Computed values

OH-terminated α-cristobalite SiO2(101) with 4.9 OH nm⁻² as single silanols, reaction La-O-H* + SiCl4 → La-O-SiCl3* + HCl (next cycle's ligand exchange; following O-H* + LaCp3 → O-La(C5H5)2* + CpH and then O-La(C5H5)2* + H2O → O-La(C5H5)(OH)* + CpH and then O-La(C5H5)(OH)* + H2O → O-La(OH)2* + CpH; the grafted La is bonded to two O and two OH of the surface), 1.63 nm² cell | RPBE//r2SCAN+rVV10 (remark: not checked against measurements; the starting surface has a lower form) | initial-state adsorption energy ΔE_ads (negative if energetically favourable) -0.17 eV | energy of reaction ΔEr (reactants and products both separated) -0.68 eV | energy change on going from infinitely separated reactants to surface-bound products, before any desorb -0.57 eV | desorption energy E_des of the gaseous product -0.11 eV
bare monoclinic HfO2(-111), reaction WCl5 → WCl4* + Cl* (dissociative adsorption), 1.31 nm² cell | HSE06-D3(BJ)//r2SCAN+rVV10 (remark: not checked against measurements) | binding energy before reaction (negative if bound) -3.99 eV | overall reaction energy, from the separated reactants to the product -4.22 eV | energy of the product at the best site found, relative to the separated reactants -4.33 eV
bare Si(100), with buckled dimers (p(2×2)), reaction ZrCp(NMe2)3 → Zr(C5H5)(NMe2)2* + NMe2* (dissociative adsorption), 1.18 nm² cell | HSE06-D3(BJ)//r2SCAN+rVV10 (remark: not checked against measurements) | initial-state adsorption energy ΔE_ads (negative if energetically favourable) -3.84 eV | ΔE from reactants at infinite separation to product -4.32 eV | reaction energy referenced to the separated reactants, for the most favourable site found -5.35 eV
2×1-reconstructed Ge(001), otherwise H-terminated, reaction In(CH3)3(g) → In(CH3)2* + CH3* (dissociative adsorption) at the two atoms of one dimer (bare Ge and bare Ge), 2.56 nm² cell | HSE06-D3(BJ)//r2SCAN+rVV10 (remark: not checked against measurements) | binding energy before reaction (negative if bound) -0.92 eV | overall reaction energy, from the separated reactants to the product -2.68 eV
hydroxylated α-Al2O3(0001) surface (15.3 bridging OH nm⁻²), reaction O-AlMe(OiPr)* + O3 → O-AlMe(OCMe2-OOOH)* (oxidant's insertion; following O-H* + AlMe2(OiPr) → O-AlMe(OiPr)* + CH4; the grafted Al is bonded to one O and one OH of the surface), 1.37 nm² cell | rev-vdW-DF2//r2SCAN+rVV10 (remark: not checked against measurements; an electron probably moves on adsorption; its electronic state is in doubt; the surface has already gained unpaired spins) | binding energy before reaction (negative if bound) -0.89 eV